Calculations on monoclinic Co2PtPdO4 (C2/m) (-3% (100) biaxial strain) with DFT (PBEsol) yield a N(E) within ~0.2 eV of E_F of 0.211 states/eV per atom and a direction-averaged in-plane stress σ_ip (positive for tension) of -14.46 GPa.

Calculations on monoclinic ordered Sc0.875In0.125N (P2/m) (-3.6% uniaxial strain parallel to [001]) with PET-OMAD-S (machine-learned potential) yield an atomic volume of 11.1 Å3/atom.

With r2SCAN meta-GGA, we obtain for cubic Co4WAl (F-43m) a magnetic moment per atom of 0.84 μ_B/atom.

With MACE-MPA-0 (machine-learned potential), we obtain for hexagonal Li3Ca3SbPAs (P-6) a softest optical mode frequency at q = 0 (negative if unstable) of 107.6 cm^-1.

With SevenNet-0 (machine-learned potential), we obtain for orthorhombic Ni3Pd (Pmmm) (remark: without LO-TO splitting) a maximum zone-center phonon frequency (no LO-TO splitting) of 267 cm^-1.

Calculations on orthorhombic IrPdSi2 (Pmm2) with DFT (PBE) yield an atomic volume of 14.1 Å3/atom.

With r2SCAN meta-GGA, we obtain for Ta2O5 (Cmmm) (started as P2/m) an energy relative to the Cmmm phase of 0.00 meV atom⁻¹.

Calculations on orthorhombic Ag3Au (Pmmn) (-1.2% uniaxial strain parallel to [010]) with DFT (PBEsol) (remark: doubtful) yield a strain energy of 1.009 meV atom⁻¹.

With LAK, we obtain for Cu3Al (Pmmm) an atomic volume of 12.7 Å3/atom.

With DFT-LDA, we obtain for monoclinic GeSiN2O (Cc) (remark: doubtful: it includes the strain energy of another functional's geometry) an E_f of -1.43 eV atom⁻¹.

Calculations on NaCl-type cadmium monosulfide with GW (G0W0@PBE) yield a calculated smallest direct gap of 2.588 eV. Experiment gives CdS (wurtzite, P63mc) a band gap of 2.53 eV (300 K).

Calculations on orthorhombic Al4CoCd (Pmma) with r2SCAN meta-GGA yield a N(E) within ~0.4 eV of E_F of 0.322 states/eV per atom.

With DFT-LDA, we obtain for CuGaF4 (R-3m) a maximum local spin moment of 0.073 μ_B.

With DFT (PBE), we obtain for orthorhombic Sn2BiAuO6 (Pmm2) an E_f of -1.00 eV atom⁻¹.

With HSE06 hybrid DFT, we obtain for monoclinic SiPS3 (Pc) a calculated smallest direct gap of 2.471 eV.

With DFT (PBEsol), we obtain for monoclinic ordered Ga0.75Al0.25P0.25As0.75 (Cm) (+2.4% (010) biaxial strain) a calculated smallest direct gap of 0.526 eV.

Calculations on wurtzite CdSe (P63mc) with DFT (PBEsol) yield a softest optical mode frequency at q = 0 (negative if unstable) of 33.04 cm^-1.

With HSE06 hybrid DFT, we obtain for trigonal ordered CuIn0.5Ga0.5O2 (P-3m1) (+1.2% (0001) biaxial strain) a calculated bandgap energy of 1.62 eV.

With SevenNet-l3i5 (machine-learned potential), we obtain for trigonal ordered Zr0.5Ti0.5N (P-3m1) an E_f of -1.39 eV atom⁻¹.

Calculations on trigonal ordered Ge0.5Sn0.5S1.5Se0.5 (P3m1) (-1.5% (0001) biaxial strain) with r²SCAN+D3(BJ) yield a unit-cell parameter a of 3.526 Å, a c lattice constant of 12.05 Å, a volumetric mass density of 4.689 g cm⁻³, a ⟨d_NN⟩ of 2.505 Å, a minimum distance from Ge to its nearest neighbors of 2.440 Å and a longest Ge bond length in the first coordination shell of 2.443 Å.

Calculations on trigonal ordered Mg0.5Zn0.5O (P3m1) with r²SCAN+D4 yield a calculated bandgap energy of 2.21 eV. As measured, Mg0.5Zn0.5O (alloy) has a band gap of 4.5 eV (film).

With HSE06 hybrid DFT, we obtain for BaSrHfTiO6 (P4/nmm) (-2.25% biaxial strain in the (001) plane, other dimensions held) a calculated bandgap energy of 3.43 eV.

Calculations on tetragonal Fe5B2P (I4/mcm) (+1.5% (001) biaxial strain) with DFT (PBEsol) yield a strain perpendicular to the (001) plane of -1.699 %.

Calculations on In4Se3S (P3m1) with PBE+D3(BJ) (remark: without LO-TO splitting) yield a maximum zone-center phonon frequency (no LO-TO splitting) of 262 cm^-1.

Calculations on wurtzite cadmium(II) telluride (P63mc) with DFT (PBEsol) (remark: doubtful) yield a static dielectric constant ε_0 of 11.6. Measurements on CdTe (zincblende, F-43m) find a static permittivity of 10.2 (300 K).

With HSE06@PBE, we obtain for thortveitite-type cadmium diarsenate (C2/m) a calculated smallest direct gap of 3.627 eV.

Calculations on a free-standing 2D crystal of PtZrSn2S4Se4 (+3% in-plane uniaxial strain perpendicular to the shortest lattice vector) with optB86b-vdW yield an electron affinity of 5.51 eV.

Calculations on tetragonal LuSi2TaO8 (I-4) (-1.2% (001) biaxial strain) with DFT (PBEsol) yield a calculated smallest direct gap of 3.521 eV.

Calculations on tetragonal CrZr2B2 (P4/mbm) (using the Nb2CrB2 cell parameters) with DFT (PBE) yield a ⟨d_NN⟩ of 2.149 Å and a mean distance between the zirconium site and the 6 closest atoms of 2.412 Å.

Calculations on RuCoAl2 (I4/mmm) with MACE-MPA-0 (machine-learned potential) yield a bulk elastic modulus of 196 GPa.

Calculations on monoclinic In3P2As (Cm) (-1% (001) biaxial strain) with DFT (PBEsol) yield a calculated smallest direct gap of 0.202 eV.

Calculations on tetragonal AlBN2 (P-4m2) (+1% (110) biaxial strain) with DFT (PBEsol) yield a reciprocal of the direction-averaged inverse hole effective mass of 0.695 mₑ, a strain energy of 2.141 meV atom⁻¹ and a direction-averaged in-plane stress σ_ip (positive for tension) of 4.378 GPa.